Simulation summary

Q: What does r²SCAN give for monoclinic O8 Ru2 Sr1 (C2/c)?
A: The resistivity × MFP, worst axis is 99.9 ×10⁻¹⁶ Ω m² and the spin polarization P of the electric current is 100 %.